DFT results

HSE06 on r2SCAN geometries gives a Zn atom (bonded to 5 O; 3.28 Å from the defect) at an O vacancy (charge +2; the missing O was bonded to 2 In and 1 Zn; nearest metals Zn at 2.2 Å, In at 2.6 Å, In at 2.6 Å, Zn at 2.9 Å and In at 3.1 Å) in amorphous 3:1:2 indium-gallium-zinc oxide (remark: such values missed their lab check; a learned potential made the glass) a ⁶⁷Zn quadrupole coupling constant (C_Q) of 12.0 MHz.
RPBE on r2SCAN geometries predicts that the recoil ejection of Hf from the surface of HfO<sub>2</sub>(-111) (monoclinic), bare then modified, O ⟶ 2 Br at 3.1 nm⁻² (kick along the outward normal to the Hf atom, which has 5 Hf-O and 2 Hf-Br bonds to the surface and lies 2.43 Å below the highest atom, 1.31 nm² cell at 0 K) (remark: not checked against measurements) has an unrelaxed binding energy of Hf (cost of removal as a neutral atom, all atoms fixed) of 20.78 eV.